In3Te4 (R-3m), germanium atom occupying an indium lattice site (Ge(In)) (site 1 of 2), substituted fraction x = 1/12 | HSE06+D3(BJ) | substitutional energy 0.76 eV
I (C2), substitutional chlorine (Cl(I)) (site 3 of 4), substituted fraction x = 1/24 | HSE06+D3(BJ) (remark: doubtful: it includes the strain energy of another functional's geometry) | substitutional energy 0.13 eV
KRuO3 (R-3m), iridium atom occupying a ruthenium lattice site (Ir(Ru)), substituted fraction x = 1/8 | AM05 (remark: doubtful: it includes the strain energy of another functional's geometry) | substitutional energy 1.49 eV
Zr2InN (P63/mmc), Bi substituting for In, 1 in 8 | DFT-LDA (remark: doubtful: it includes the strain energy of another functional's geometry) | substitutional energy 0.39 eV